| Compound | System | Theory | Remark | Result |
|---|---|---|---|---|
| otherwise clean InN(11-20) surface | reaction H2(g) + CH3* → H* + CH4(g) (exchange with a surface group; the molecule's H atom bonds to the surface group's C atom, and the rest of the molecule stays on the surface) at a surface In atom, H adsorbed on a neighbouring N atom, 1.40 nm² slab cell | r²SCAN+rVV10 | - | transition-state Bader charge of the reacting In atom 1.54 e; transition-state Bader charge of the reacting C atom -0.43 e |
| (01-12) InF3 surface | ligand transfer F* + Ga(NMe2)3 → NMe2* + GaF(NMe2)2, which hands NMe2 to a top In atom (originally bonded to 6 F), 1.17 nm² supercell | r²SCAN+rVV10 | the saddle may be that of another motion | transition-state Bader charge of the reacting In atom 2.07 e; transition-state Bader charge of the reacting F atom -0.74 e; transition-state Bader charge of the reacting Ga atom 1.76 e; transition-state Bader charge of the reacting N atom -1.15 e |